First-principles data

According to r2SCAN+rVV10, the P21/c monoclinic phase of ZrO2 with Sc dopants at 6.25% of cation sites and charge-neutralizing O vacancies at 1.56% of sites (polar-phase (111) in-plane lattice, ε_∥ = +3%, this phase in its lowest-energy epitaxial orientation, single quasirandom Zr30Sc2O63 supercell) has a mean Bader net atomic charge on scandium of 2.11 e, a mean Bader net atomic charge on zirconium of 2.68 e and a mean Bader net atomic charge on oxygen of -1.34 e.